Simulation summary

PbSb2O6-type CaSb₂O₆ by HSE06, on the structure from r2SCAN, of the electrons alone, at long wavelengths -> birefringence in HSE06 0.178, refractive index in HSE06 1.804
ScMg₂Zn (space group I4/mmm) by r2SCAN -> formation energy -0.19 eV per atom
Ba₂AgTeO₆ (space group I4/m) by r2SCAN with the gap of HSE06, with independent particles -> film's extinction coefficient k at 248 nm 0.38, film's refractive index n at 248 nm 2.02
Na₃CaFeO₄ (space group P1̄) by r2SCAN+U -> magnetic moment 0.00 μB per atom
ordered Cu₃Sn₀.₅Ge₀.₅ (space group Pmm2) by r2SCAN -> density 8.99 g/cm³, energy above competing phases 35 meV/atom, cohesive energy 3.78 eV/atom, states at Fermi level 0.25 per eV per atom
Hf5N2 (space group C2/c) by time-dependent r2SCAN -> main peak of electron energy loss by TDDFT 19.5 eV
Co₄MnS₈ (space group C2/m) by r2SCAN -> depth of absorption at 30.4 nm by TDDFT 54.2 nm, depth of absorption at 58.4 nm by TDDFT 8.0 nm, reflectance at 30.4 nm by TDDFT 0.46 %, reflectance at 58.4 nm by TDDFT 26.8 %
half-Heusler VCoGe by r2SCAN -> largest coupling of a longitudinal thickness vibration 3.0 %, largest longitudinal piezoelectric strain coefficient 9.3 pC/N, largest longitudinal piezoelectric stress coefficient 1.92 C/m², largest transverse coefficient e31,f of a clamped film 1.85 C/m², largest longitudinal piezoelectric voltage coefficient 24.5 mV m/N, largest harvesting figure e31,f²/ε 9.3 GPa